Calculated properties

| Crystal | Space group | System | Method | Remark | Result |
|---|---|---|---|---|---|
| tetragonal Cu8In | I4/mmm | (1 0 0) face, d_slab = 11.6 Å | DFT-r2SCAN | - | density of states within about 0.2 eV of the Fermi energy 0.340 states/eV per atom |
| orthorhombic Rh3Zn2Al | Cmmm | (0 1 0) face, d_slab = 18.9 Å | DFT-r2SCAN | - | density of states within about 0.2 eV of the Fermi energy 0.364 states/eV per atom |
| CeScSi | I4/mmm | (001) surface, 7.8 Å film | WC | - | density of states within about 0.2 eV of the Fermi energy 3.202 states/eV per atom; degree of spin polarisation around EF 71.68 %; maximum site-projected spin moment 0.992 μ_B |
| Co3Ni | Pmmn | (100) surface, 4.0 Å film | DFT-PBEsol | - | density of states within about 0.2 eV of the Fermi energy 0.962 states/eV per atom; degree of spin polarisation around EF -63.61 %; maximum site-projected spin moment 1.786 μ_B |
| Ta7Cr6 | R-3m | (10-11) surface, 4.2 Å film | DFT-HSE06 | - | density of states within about 0.2 eV of the Fermi energy 0.842 states/eV per atom |
| SrAg3Ga2 | C2/m | (110) surface, 12.4 Å film | HSE12s | - | density of states within about 0.2 eV of the Fermi energy 0.430 states/eV per atom |
| tetragonal RhSn2 | I4/mcm | (1 0 1) face, d_slab = 8.5 Å | r2SCAN+SOC | doubtful | density of states within about 0.2 eV of the Fermi energy 0.529 states/eV per atom |
| tetragonal TiPtAu | I4mm | (1 1 0) face, d_slab = 4.7 Å | DFT-r2SCAN | - | density of states within about 0.2 eV of the Fermi energy 0.767 states/eV per atom |
| SrLaSi3 | Cmcm | - | r2SCAN+SOC | - | density of states within about 0.2 eV of the Fermi energy 0.501 states/eV per atom |
| hexagonal SrAuBi | P-6m2 | (11-20) face, d_slab = 9.5 Å | DFT-r2SCAN | - | density of states within about 0.2 eV of the Fermi energy 0.252 states/eV per atom |
| orthorhombic Ca6Pd5Ag | Cmmm | (0 1 0) face, d_slab = 14.9 Å | r2SCAN+SOC | doubtful | density of states within about 0.2 eV of the Fermi energy 0.318 states/eV per atom |
| orthorhombic TiV5 | Cmmm | (1 0 0) face, d_slab = 4.3 Å | DFT-HSE06 | - | density of states within about 0.2 eV of the Fermi energy 0.733 states/eV per atom |
| rhombohedral BaPd2Ga | R-3m | (11-20) face, d_slab = 13.1 Å | DFT-r2SCAN | - | density of states within about 0.2 eV of the Fermi energy 0.519 states/eV per atom |
| NbInS2 | - | (11-20) film, about 8 Å thick, with Ta for the outermost Nb | DFT-HSE06 | doubtful | density of states within about 0.2 eV of the Fermi energy 0.412 states/eV per atom |
| hexagonal Mg3RhAl3Si2 | P-62m | (10-10) face, d_slab = 5.8 Å | optB88-vdW | - | density of states within about 0.2 eV of the Fermi energy 0.495 states/eV per atom |
| monoclinic AgTeSe4 | P2/c | (1 1 0) face, d_slab = 4.0 Å | DFT-HSE06 | - | density of states within about 0.2 eV of the Fermi energy 0.221 states/eV per atom |
| Th2Ge | - | slab cut parallel to the (101) plane, thickness ~12 Å, Zn replacing the outermost Ge atoms | DFT-HSE06 | - | density of states within about 0.2 eV of the Fermi energy 0.857 states/eV per atom |
| rhombohedral Ta3W3Mo | R3m | (11-20) face, d_slab = 11.3 Å | DFT-HSE06 | - | density of states within about 0.2 eV of the Fermi energy 0.576 states/eV per atom |
| Au2Ag3 | Immm | (001) surface, 7.2 Å film | DFT-PBEsol | - | density of states within about 0.2 eV of the Fermi energy 0.283 states/eV per atom |
| tetragonal Nb6PtGa | I4/mmm | (1 0 0) face, d_slab = 4.8 Å | DFT-PBEsol | - | density of states within about 0.2 eV of the Fermi energy 1.164 states/eV per atom |
| rhombohedral palladium monotelluride | R3m | (11-20) face, d_slab = 11.0 Å | r2SCAN+rVV10 | - | density of states within about 0.2 eV of the Fermi energy 0.417 states/eV per atom |
| tetragonal ZrTiSn | I4/mmm | - | PBEsol+SOC | - | density of states within about 0.2 eV of the Fermi energy 1.090 states/eV per atom; maximum site-projected spin moment 0.331 μ_B; maximum absolute local orbital moment 0.008 μ_B |
| tetragonal Mn2FeCo | I4/mmm | - | DFT-PBEsol | doubtful | density of states within about 0.2 eV of the Fermi energy 1.120 states/eV per atom; average Fermi velocity 3.190 10⁵ m/s; degree of spin polarisation around EF 33.80 %; maximum site-projected spin moment 1.137 μ_B |
| trigonal HgBi2 | P-3m1 | - | PBEsol+D3(BJ) | - | density of states within about 0.2 eV of the Fermi energy 0.312 states/eV per atom |
| tetragonal Sc5Ni4Zn | P4/mmm | (1 0 1) face, d_slab = 12.4 Å | DFT-PBEsol | doubtful | density of states within about 0.2 eV of the Fermi energy 0.782 states/eV per atom |
| tetragonal Sc5Pd4Zn | P4/mmm | (1 1 0) face, d_slab = 9.2 Å | r2SCAN+rVV10 | doubtful | density of states within about 0.2 eV of the Fermi energy 0.613 states/eV per atom |
| tetragonal Ta4Mo | I4/m | (1 0 0) face, d_slab = 14.6 Å | DFT-HSE06 | - | density of states within about 0.2 eV of the Fermi energy 0.775 states/eV per atom |
| tetragonal La2SnO | P4/nmm | - | TM | - | density of states within about 0.2 eV of the Fermi energy 0.255 states/eV per atom |
| monoclinic Pd2Au8Ag | C2/m | (1 1 0) face, d_slab = 7.8 Å | optB88-vdW | - | density of states within about 0.2 eV of the Fermi energy 0.277 states/eV per atom |
| tetragonal Ru2NiAl2 | I4mm | (1 1 0) face, d_slab = 6.2 Å | optB86b-vdW | - | density of states within about 0.2 eV of the Fermi energy 1.148 states/eV per atom |
| Sc2IrAl | P4/mmm | (110) surface, 11.6 Å film | DFT-PBEsol | - | density of states within about 0.2 eV of the Fermi energy 0.570 states/eV per atom |
| trigonal Au5CuSn6 | P-31m | (11-20) face, d_slab = 3.7 Å | DFT-HSE06 | - | density of states within about 0.2 eV of the Fermi energy 0.400 states/eV per atom |